Calculations on monoclinic InAl₃P₂Sb₂ (space group Cm) (under +2.25% shear between [010] and [001]) with HSE06 yield a computed smallest direct gap of 1.296 eV, an energy relative to the unstrained cell of 1.458 meV/atom and a shear stress of 0.803 GPa.
Calculations on tetragonal BSi₂As (space group I4̄2d) with PBEsol yield a bulk modulus of 111 GPa.
With r2SCAN, we obtain for LaBiAl2O6 (space group R3) (+1% biaxial strain in the (0001) plane) a strain normal to the (0001) plane of -0.416 %.
With PBEsol, we obtain for tetragonal Rb₂MgGeTe₄ (space group I4̄2m) (biaxial ε_∥ = -1.6%, (100) plane) a volume of 33.2 Å³/atom.